Simulation summary

When a Cl atom (in Cl2Hf; bonded to Hf, and to Hf of the surface; accepting an H bond from O) of the adsorbed product of the step O-H* + O-HfCl3* → (O)2HfCl2* + HCl (earlier: HfCl4 binds at O-H and loses Cl as HCl) on OH-terminated m-HfO2(001) (7.6 bridging OH nm⁻²) (adsorption density 0.95 nm⁻²) is calculated with PBEsol ΔSCF on r2SCAN+rVV10 geometries (remark: not checked against measurements; the product may have lower forms), the core-level Cl 2p3/2 binding-energy shift (relative to Cl bonded to Hf in gaseous HfCl4) is -2.08 eV.